DFT results

At the HISS level, a near-interface V_O–N complex for a-Al₂O₃ on ZnO(112̄0) (0.5 Å into the amorphous Al2O3 from interface 1) (remark: one site in one model; the same calculation in HSE06 missed its lab check) shows a trap energy E_T − E_V for the 0/-1 transition, with respect to the ZnO valence band of 2.68 eV.